* PbZn2SnTe4 (Pmmm): r2SCAN formation energy -0.22 eV/atom
* Ho4Mn4In7 (I4/mmm): PBE formation energy -0.16 eV/atom